First-principles data

Compound & Space group & Method & Reflectance (450 nm) [%] & Reflectance (550 nm) [%] & Reflectance (633 nm) [%] & Reflectance (650 nm) [%] \\
\hline
Y8Se3S4 & C2/m, #12 & r2SCAN meta-GGA & 38 & 55 & 64 & 66 \\
La3SnSb2 & Immm, #71 & r²SCAN+rVV10 & 35 & 32 & 34 & 35 \\
TiV2Mo3B4 & Amm2 & r2SCAN meta-GGA & 52 & 55 & 57 & 57 \\
IrAu4Zn5 & P4/mmm, #123 & r2SCAN meta-GGA & 63 & 65 & 77 & 78 \\
TiGaSb & P4/nmm, #129 & r2SCAN meta-GGA & 52 & 48 & 44 & 43 \\
Cu2Ag2Au7 & Imm2 & r2SCAN meta-GGA & 54 & 63 & 74 & 76 \\
LaYGe3 & Cmcm, #63 & r2SCAN meta-GGA & 47 & 48 & 52 & 53 \\
SrNi5Sb3 & Cmcm, #63 & r2SCAN meta-GGA & 37 & 53 & 57 & 57 \\
Hf2Ru3Ga2 & C2/m & r2SCAN meta-GGA & 48 & 49 & 48 & 48 \\
La3CuZn3 & Imm2, #44 & r2SCAN meta-GGA & 59 & 67 & 68 & 69 \\
YScIn & I4mm, #107 & r2SCAN meta-GGA & 50 & 47 & 51 & 53 \\
ScRhSb2 & P-3m1, #164 & r2SCAN meta-GGA & 43 & 53 & 51 & 51 \\